Computed values

DFT (PBEsol) predicts that Zr5NbC2As2 in Amm2, #38 (lattice parameters set to Ti5NbC2As2 values) (remark: doubtful) has a DOS near E_F (about ±0.2 eV) of 0.338 states/eV per atom.
DFT (r2SCAN) predicts that ReFe in C2/m, #12 has a DOS near E_F (about ±0.2 eV) of 0.998 states/eV per atom and a mean Fermi speed of 3.449 10⁵ m/s.
LDA (VWN) predicts that MgCdPt4Ga2 in Cmmm has a DOS near E_F (about ±0.2 eV) of 0.261 states/eV per atom.
vdW-DF-C09 predicts that Ta7Ir in Im-3m, #229 has a DOS near E_F (about ±0.2 eV) of 0.886 states/eV per atom, a Voigt–Reuss–Hill shear modulus of 60.80 GPa, a modulus of elasticity (Hill average) of 167.9 GPa, an elastic constant C11 of 336.7 GPa, an elastic constant C12 of 183.1 GPa and an elastic constant C44 of 51.99 GPa.
HISS gives Mg4Pt2PdZn in R-3m, #166 a DOS near E_F (about ±0.2 eV) of 0.264 states/eV per atom.
SOGGA11 gives Ni3Ga in I4/mmm, #139 (+1.5% axial strain in the [110] direction) (remark: doubtful: the average over energy may be far from the value at the Fermi level itself, and can even change the other way) a DOS near E_F (about ±0.2 eV) of 1.521 states/eV per atom.
rev-vdW-DF2 gives SnSi4C3Ge2 in Imm2 (+1% biaxial strain in the (100) plane, other dimensions held) a DOS near E_F (about ±0.2 eV) of 0.170 states/eV per atom, an energy difference ΔE with respect to the unstrained lattice of 0.991 meV per atom and a direction-averaged in-plane stress σ_ip (positive for tension) of 1.048 GPa.
PBEsol+SOC gives Cd6Au in R-3 (on the lattice of Cd6Cu) a DOS near E_F (about ±0.2 eV) of 0.279 states/eV per atom.
DFT (PBEsol) predicts that PtCuAl in Imma, #74 (at p = 10 GPa) has a DOS near E_F (about ±0.2 eV) of 0.361 states/eV per atom.
DFT (PBEsol) predicts that CaV2O6 in P4/mmm, #123 (lattice parameters set to CaTa2O6 values) has a DOS near E_F (about ±0.2 eV) of 0.227 states/eV per atom.
DFT (PBEsol) gives ZrSi in Cmmm, #65 (lattice parameters set to NbSi values) a DOS near E_F (about ±0.2 eV) of 0.480 states/eV per atom and a mean Fermi speed of 5.119 10⁵ m/s.
PBEsol+D3(BJ) gives half-Heusler MgCuSb in F-43m (+1.5% biaxial strain in the (001) plane) a DOS near E_F (about ±0.2 eV) of 0.136 states/eV per atom and an energy difference ΔE with respect to the unstrained lattice of 2.991 meV per atom.
DFT (r2SCAN) gives CsCl-type FeSi ((111) in-plane biaxial strain of +1%) (remark: doubtful: the k-mesh, or the interpolation on it, may be too coarse) a DOS near E_F (about ±0.2 eV) of 0.273 states/eV per atom and a mean Fermi speed of 1.511 10⁵ m/s.
DFT (r2SCAN) gives IrMoO5 in Amm2, #38 (at p = 8 GPa) a DOS near E_F (about ±0.2 eV) of 0.234 states/eV per atom.
hybrid DFT (HSE06) predicts that Fe5CoRh2 in I4/mmm, #139 ((001) in-plane biaxial strain of -1.5%) has a DOS near E_F (about ±0.2 eV) of 0.174 states/eV per atom, a near-E_F spin polarization of 2.41 %, a largest atomic spin magnetic moment of 3.392 Bohr magnetons, an energy difference ΔE with respect to the unstrained lattice of 5.794 meV per atom and a direction-averaged in-plane stress σ_ip (positive for tension) of -4.865 GPa.
DFT (r2SCAN) gives RhSi in C2/m, #12 a DOS near E_F (about ±0.2 eV) of 0.187 states/eV per atom and a mean Fermi speed of 4.449 10⁵ m/s.
optPBE-vdW predicts that CaMgCu2Sb2 in P-3m1, #164 has a DOS near E_F (about ±0.2 eV) of 0.092 states/eV per atom.
DFT (r2SCAN) predicts that TaMo2Si2C5 in P3m1, #156 has a DOS near E_F (about ±0.2 eV) of 0.537 states/eV per atom.
BLYP gives Zr2Mn3In in R-3m, #166 (at p = 5 GPa) a DOS near E_F (about ±0.2 eV) of 1.080 states/eV per atom.
r2SCAN-L gives Ga2B3NSb4 in R3m, #160 a DOS near E_F (about ±0.2 eV) of 0.282 states/eV per atom.
DFT (LDA) gives Au2AgCu2Sn2 in C2/m, #12 (lattice parameters set to Au2AgCu2Ga2 values) a DOS near E_F (about ±0.2 eV) of 0.254 states/eV per atom.
optB88-vdW predicts that TaZrW2C4 in P2/m has a DOS near E_F (about ±0.2 eV) of 0.342 states/eV per atom.
DFT (PBEsol) predicts that CoRhBr6 in R-3 has a DOS near E_F (about ±0.2 eV) of 1.044 states/eV per atom, a near-E_F spin polarization of -27.48 % and a largest atomic spin magnetic moment of 2.289 Bohr magnetons.
optB88-vdW predicts that RuCo2NiIrAl5 in Amm2, #38 has a DOS near E_F (about ±0.2 eV) of 0.398 states/eV per atom and a largest atomic spin magnetic moment of 0.004 Bohr magnetons.